DFT results

| Crystal | Symmetry | Case | Functional | Remark | Result |
|---|---|---|---|---|---|
| interstitial Sb atom in porous organosilicate glass (SiCOH) with two methyls per three Si atoms | - | defect charge 0, energetically preferred site of each cell, arithmetic mean over cells | DD-PBE0 on r2SCAN geometries | not checked against measurements; the glass is a bond-switching model | solution energy (against a free Sb atom) -0.19 eV |
| α-quartz SiO$_2$ | - | C$_{\mathrm{O}}$ defect, charge 0, spin 1, about C1 symmetry, nucleus: O with 2 Si at 1.61 to 1.62 Å, 2.78 Å from the atom with the most spin | r2SCAN on HSE06 geometries | in a test radical the isotropic part was over 25% off the all-electron value | isotropic ¹⁷O hyperfine coupling a -8.85 MHz; axial ¹⁷O hyperfine coupling b (A∥ = a + 2b) -3.09 MHz |
| β-Ga$_2$O$_3$ | No. 12 | N$_{\mathrm{O}}$ defect, 3-fold Ga-coordinated O site, mean distance 1.91 Å, total magnetic moment 0 μB for q = +3 and 1 μB for q = +2, metastable configuration for q = +3 | DD-r2SCAN | one charge is never the lowest (negative U); a lower electronic state was found; such values missed their lab check | vertical emission energy if radiative (electron capture at charge +3) 2.73 eV |
| Ge(110) surface with each topmost Ge atom bonded to one H atom | - | etch step (*Ge)(*GeH)2GeH + HF(g) + H2O(g) → (*Ge)(*GeH)2GeF + H2(g) + H2O(g) (HF replacing H, with H2O as the proton's relay), simulation cell of 1.36 nm² | RPBE//r2SCAN+rVV10 | r2SCAN+rVV10 missed its lab check on barriers | activation barrier (from the adsorbed state) 1.75 eV; transition-state energy (relative to the separated reactants) 1.49 eV; reverse barrier (from the adsorbed products) 1.87 eV |
| hexagonal Ru | No. 194 | P substituting for Ru at the (10-12) coherent twin boundary | RPBE on r2SCAN geometries | not checked against measurements; the reference site may not be converged | segregation energy (on the tighter site in the fault plane, negative if bound) -1.446 eV |
| gaseous TiEtCl | - | name: chloro(ethyl)titanium | ωB97M-V//ωB97X-D3(BJ) | - | ground-state spin multiplicity 3 |
| the gas-phase dissociative ionization e⁻ + InF3 → InF2⁺ + F + 2 e⁻ | - | - | B2GP-PLYP-D3(BJ)//ωB97X-D3(BJ) | not checked against measurements | thermochemical threshold energy at 0 K 13.35 eV |
| WOCl$_4$/c-TaN(100), clean surface, distorted | - | molecularly adsorbed at 0.65 per nm² | rev-vdW-DF2 | partly dissociated, with a bond stretched by over 18%; distant slab atoms move, so it may depend on the cell's size; the thin slab distorts; the surface is metastable, as it has a lower form | shortest bond from adsorbate W to surface Ta 2.77 Å |
| gaseous NiCp | - | name: (cyclopentadienyl)nickel | r2SCAN-D4//ωB97X-D3(BJ) | not checked against measurements | vertical electron affinity 0.89 eV |
| O vacancy with added 2 H near the interface of SiO2 on the polar faces of 4H-SiC | - | a-SiO$_2$, 0.9 Å from interface 1 with the Si-terminated (0001) face of 4H-SiC | DFT (r2SCAN) | one site in one model; one charge is only metastable; the same calculation in HSE06 missed its lab check | transition level above valence band of 4H-SiC (+1/0) -0.68 eV |
| bond cleavage in CH$_3$CH* yielding CH$_3$C* and H* on the Mo/N-terminated (001) facet of β-phase Mo$_2$N | - | - | optB88-vdW//rev-vdW-DF2 | the same calculation in rev-vdW-DF2 missed its lab check | activation barrier from the adsorbed reactant 0.05 eV |
| clean (111) surface of iridium | - | Cl atom (bonded to Mo, and to Ir of the surface; Cl-Mo 2.82 Å, Cl-surface Ir 2.36 Å) of intact adsorbed MoOCl4, surface concentration Γ = 0.98 nm⁻² | PBEsol ΔSCF on r2SCAN+rVV10 geometries | its lab check passed, but had no case like this; partly dissociated, with a bond stretched by over 18%; at best metastable, as a reacted form is lower | core-level Cl 2p3/2 binding energy (from the Fermi level, calibrated to one measured line) 197.71 eV |
| R-stacked bilayer MoSe$_2$ sliding from the AbA BcB to the AbA CaC configuration | - | -1% equibiaxial strain, bottom-up stacking notation, uppercase anions | optB86b-vdW | not checked against measurements | lattice constant (fixed at the lone layer's with this strain) 3.258 Å; change in the electrostatic potential step (vacuum above minus below) 96.8 mV; switchable 2D polarization (half the magnitude of the change in the vertical dipole per area) 0.429 pC/m; 2D elastic constant C11 of one layer 125.5 N/m; 2D elastic constant C12 of one layer 26.6 N/m |
| La-doped polar orthorhombic Hf$_{0.5}$Zr$_{0.5}$O$_2$ (Pca2₁) with La on 12.5% of cation sites and charge-compensating vacancies on 3.12% of O sites | - | (001)-oriented film at +2% biaxial strain, single Hf$_{14}$Zr$_{14}$La$_4$O$_{62}$ special quasirandom structure | r2SCAN+rVV10 | the polar phase is strongly distorted | effective coordination number of La 7.1; mean bond length of La 2.445 Å; effective coordination number of Hf 6.4; mean bond length of Hf 2.140 Å; effective coordination number of Zr 6.1; mean bond length of Zr 2.138 Å |
| otherwise H-terminated Si(001)-2×1 | - | band of the scissor of SiH2 bonded to Cl and Si (one mode per cell) at the reacting site after the step SiH2Cl2(g) → SiH2Cl* + Cl* (at the two atoms of one dimer (bare Si and bare Si)), in-plane cell area of 2.4 nm² | rev-vdW-DF2 | not checked against measurements; the product may have lower forms | infrared intensity (per cell, field normal to the surface) 9.9 km/mol |
| SiF$_3$I adsorbed on the (10-12) facet of TaSi$_2$ with Si as the terminating layer | - | - | detailed balance with unit sticking on rev-vdW-DF2 | this method missed its lab check on binding energies | log10 of the desorption rate constant in s⁻¹ (200 °C) 13.1; log10 of the desorption rate constant in s⁻¹ (300 °C) 13.6; log10 of the desorption rate constant in s⁻¹ (400 °C) 13.8 |
| one Cd atom on free-standing graphene with a six-atom hole (one ring) whose 6 rim atoms are replaced by N | - | where it lands, in a periodic sheet of 66 atoms | r2SCAN+rVV10 | - | work function (on the atom's side) 3.91 eV |
| Mo(110) with one threefold-site O atom per two top-layer Mo atoms (2×1 periodicity) | - | C atom (bonded to 3 H and C) of intact adsorbed BuNH2, surface concentration Γ = 0.89 nm⁻² | r2SCAN ΔSCF on r2SCAN+rVV10 geometries | not checked against measurements | initial-state part of the C 1s shift (relative to C bonded to 3 H and C in gaseous BuNH2, after adding the adsorbate-free surface's work function) 0.94 eV |
| SiF$_3$N(CH$_3$)$_2$ dissociation into N(CH$_3$)$_2$ and SiF$_3$ on the Ni-terminated (100) surface of δ-Ni$_2$Si (lattice axes b < a < c) | - | - | RPBE//rev-vdW-DF2 | not checked against measurements | reaction energy (each species adsorbed separately) 0.00 eV |
| perovskite SrHfO$_3$ with 2 substitutional Y_Sr and 1 V_Sr in 8 formula units | - | most stable of the arrangements considered, mechanically free, symmetry Pm, pseudocubic a, b, c from shortest to longest | DFT (PBEsol) | not checked against measurements | lattice constant a 4.012 Å; lattice constant b 4.036 Å; lattice constant c 4.047 Å; volume per formula unit 65.52 Å³; mean bond angle at the anions that join octahedra 152.1 degrees; largest deviation of a cell angle from 90° 1.1 degrees |
| interstitial N$_2$ molecule in a-InGaZnO of composition In:Ga:Zn = 1:2:1 | - | charge 0, as an N2 molecule, with N bonded to Zn at 2.36 Å, and N bonded to no metal | DFT (r2SCAN) | a learned potential made the glass | N-N bond length 1.094 Å; highest harmonic wavenumber of the defect's atoms, with the host held 2382 cm-1; mean Bader charge of that N -0.04 e |
| HF adsorption complex on clean Al(111) | - | molecularly adsorbed at 0.91 per nm² | r2SCAN+rVV10 | - | work function change on adsorption 0.57 eV |
| SiO$_2$ layer on the (110) surface of silicon | - | interstitial H (charge +1; 1.2 Å into the Si from the interface; nearest its centre are H at 0.0 Å, Si at 1.6 Å and Si at 1.6 Å) in a stack | PBEsol on HSE06 geometries | atoms' shifts narrowly missed their lab check; one small model of the interface; includes a wider rearrangement of the stack | initial-state Si 2p binding-energy shift caused by the defect (one atom 1.6 Å from the defect's centre, the lower in value of 2 sorts there) 1.12 eV; initial-state Si 2p binding-energy shift caused by the defect (one atom 1.6 Å from the defect's centre, the higher in value of 2 sorts there) 1.54 eV; initial-state O 1s binding-energy shift caused by the defect (mean over 2 atoms 2.5 Å from the defect's centre) 0.84 eV; initial-state Si 2p binding-energy shift caused by the defect (one atom 2.7 Å from the defect's centre) 0.08 eV; initial-state Si 2p binding-energy shift caused by the defect (one atom 2.9 Å from the defect's centre, the lower in value of 2 sorts there) 0.45 eV; initial-state Si 2p binding-energy shift caused by the defect (one atom 2.9 Å from the defect's centre, the higher in value of 2 sorts there) 0.52 eV |
| rutile-phase TiO$_2$ containing 2 Er in place of Ti and 1 vacant O site per 16 formula units | - | stress-free P1 phase, most stable arrangement tested, ideal rutile frame with a ≤ b, single-domain state at fixed strain and 0 K | r2SCAN+rVV10 with PBEsol's Born charges and ε∞ | this method missed its lab check; the rutile cell can't hold a distortion that may lower it; the cell is polar, so this may be a frozen ferroelectric's response; undoped rutile TiO2 comes out much too soft | lowest principal static permittivity 35.1; middle principal static permittivity 86.9; highest principal static permittivity 152 |
| process e⁻ + TeO$_2$(OH) → TeO$_2$ + OH⁻ (dissociative attachment, gas phase) | - | - | PBE0-D3(BJ)//ωB97X-D3(BJ) | not checked against measurements | thermochemical threshold energy at 0 K 0.09 eV |
| a-HfO$_2$ on a-InGaZn$_4$O$_7$ | - | Zn atom (bonded to 4 O at 1.93 to 2.13 Å; 6.9 Å into the amorphous InGaZn4O7 from the interface) in a stack | hybrid DFT (HSE06) | one small model of the interface | intrinsic-atomic-orbital (IAO) charge of Zn (ground state) 1.48 e |
| gaseous CF3CH(O)CF3 | - | - | ωB97M-V//ωB97X-D3(BJ) | not checked against measurements | adiabatic ionization energy (the cation is rearranged) 8.10 eV |
| two-atom system of uncharged Co and Cu in free space | - | lowest-energy state found, classical scattering from the repulsive branch, Cu incident on Co at rest, as a function of laboratory energy | scalar-relativistic r2SCAN | not checked against measurements | nuclear stopping cross section (at 208 eV) 342 eV Å²; nuclear stopping cross section (at 623 eV) 639 eV Å²; nuclear stopping cross section (at 2078 eV) 1120 eV Å²; nuclear stopping cross section (at 6235 eV) 1780 eV Å² |
| In(SiH$_3$)$_2$⁺ + SiH$_3$⁻ channel in the electron-impact ion-pair dissociation of gas-phase In(SiH$_3$)$_3$ | - | - | r2SCAN-D4//ωB97X-D3(BJ) | not checked against measurements | thermochemical threshold energy at 0 K 7.28 eV |
| Cu | Fm-3m | adsorbed atomic O on the (111) surface, unreconstructed, with the B step (close-packed, with a triangular microfacet), on the vicinal (332) surface with terraces 11.7 Å wide, one O per 7.6 Å of step, with O at the step, bonded to 1 Cu of the step's edge, 1 Cu of the terrace and 2 Cu of the step's foot | DFT (PBEsol) | not checked against measurements; on a coarse k-mesh; may be a saddle | energy above its best site at the step 0.43 eV |
| gaseous InMe(NEtMe)⁻ | - | singlet, anion of: (ethylmethylamido)(methyl)indium | ωB97X-D3(BJ) | - | zero-point energy 3.878 eV |
| wurtzite Al0.75Sc0.25N with Ti on 8.33% of the cation sites and C on 8.33% of the anion sites | - | stress-free, one quasi-random Al32Sc12Ti4C4N44 cell, single domain | DFT (LDA) | not checked against measurements | elastic constant C11 315 GPa; elastic constant C12 164 GPa; elastic constant C13 140 GPa; elastic constant C33 198 GPa; elastic constant C44 106 GPa |